DFT results

Na6VWO8 [P2]; DFT-PBEsol; average V-site bond length (6 nearest neighbors) 1.992 angstrom